DFT results

TASK on r2SCAN geometries predicts that germanium (space group Fd-3m) with a substitutional cadmium concentration of 1.4×10²¹ atoms/cm³ (3.12 at.%) (periodic array of neutral dopants, at the undoped r2SCAN lattice, no spin-orbit coupling, conduction band edge taken at L) (remark: the same calculation in HSE06 missed its lab check; the band edge that is followed isn't the host's outermost in this method) has a theoretical change in the band gap (undoped host with as many holes in jellium) of 0.033 eV.